{"compound": "BaCaTiO4", "space_group": "Cmcm, orthorhombic", "method": "r2SCAN meta-GGA", "calculated band gap [eV]": 4.3}
{"compound": "Ti3Mo3Si2", "space_group": "R32", "method": "GGA-PBE", "calculated band gap [eV]": 0.0}
{"compound": "Fe3CoAs", "space_group": "R3m, rhombohedral", "method": "r2SCAN meta-GGA", "calculated band gap [eV]": 0.0}
{"compound": "CaBe(CO3)2", "space_group": "C2221", "method": "HSE06 hybrid DFT", "calculated band gap [eV]": 7.2}
{"compound": "PdGa2Te4", "space_group": "I4/m, tetragonal", "system": "no spin", "method": "r2SCAN meta-GGA", "calculated band gap [eV]": 0.9}
{"compound": "Ba2MgF6", "space_group": "Fm-3m, cubic", "method": "GW (G₀W₀@r2SCAN)", "calculated band gap [eV]": 10.9}
{"compound": "ThOsAl2Si", "space_group": "I4mm", "method": "r2SCAN meta-GGA", "calculated band gap [eV]": 0.0}
{"compound": "CrF2", "space_group": "P21/c, monoclinic", "method": "r2SCANh", "calculated band gap [eV]": 3.1}
{"compound": "Ag3NSeO3", "space_group": "R3c, rhombohedral", "method": "HSE06 hybrid DFT", "calculated band gap [eV]": 1.9}
{"compound": "CsBi2O5F", "space_group": "I41md, tetragonal", "method": "r2SCAN meta-GGA", "calculated band gap [eV]": 0.3}
{"compound": "Cr3Si11O16Se9", "space_group": "C2/m, monoclinic", "method": "r2SCAN+rVV10", "calculated band gap [eV]": 1.5}
{"compound": "CdInAlTe4", "space_group": "I-4, tetragonal", "method": "HSE06 hybrid DFT", "calculated band gap [eV]": 2.2}
{"compound": "Pb2MnTeO6", "space_group": "Fm-3m, cubic", "method": "r2SCAN+U", "calculated band gap [eV]": 1.6}
{"compound": "Cs3PtO3I", "space_group": "P63/m, hexagonal", "method": "HSE06 hybrid DFT", "calculated band gap [eV]": 3.0}
{"compound": "Ba2GaTaO6", "space_group": "Fm-3m, cubic", "method": "HSE06 hybrid DFT", "calculated band gap [eV]": 5.5}
{"compound": "TiTa2S6", "space_group": "P-31m, trigonal", "method": "r2SCAN+rVV10", "calculated band gap [eV]": 0.0}